NbTa₂Si₂ (space group P4/mbm, No. 127) by rMS-RPBEl -> volume per atom 16 Å^3/atom
TiAu2Al (space group P63/mmc) by DFT-PBEsol -> theoretical energy band gap 0.0 eV
Al₅RhRu₄ (space group P4/mmm, No. 123) by PET-OMat-S (machine-learned potential) -> lowest zone-centre optic mode frequency (negative when imaginary) 81.61 cm⁻¹
Ni2AuSn2 (space group P3m1) by DFT-HSE06 -> average DOS within approximately ±0.2 eV of the Fermi level 0.296 states/eV per atom
ordered CaMgAu₂Al₀.₅Ga₀.₅ (space group C222, No. 21) by DFT-r2SCAN -> maximum first-shell bond length around aluminum 2.961 Å
ordered ZnS₀.₅Te₀.₅ (space group R3m, No. 160) by Stillinger-Weber (force field) -> lowest zone-centre optic mode frequency (negative when imaginary) 49.31 cm⁻¹
TiYSi (space group P4/nmm, No. 129) by DFT (LDA) -> average DOS within approximately ±0.4 eV of the Fermi level 1.105 states/eV per atom
ordered Si₀.₅Ge₀.₅ (space group P6₃mc, No. 186), +0.5% (10-10) biaxial strain by GFN1-xTB (tight binding) -> E(ε) − E(0) 0.525 meV atom⁻¹, mean in-plane stress σ∥ (positive = tensile) 0.722 GPa